Simulation summary

Task: estimate the r²SCAN result for the (110) Ni₄ZnAl₃ surface (P4/mmm) (8.1 Å thick layer).
Answer: electronic density of states near the Fermi level (within about 0.2 eV) 0.523 states/eV per atom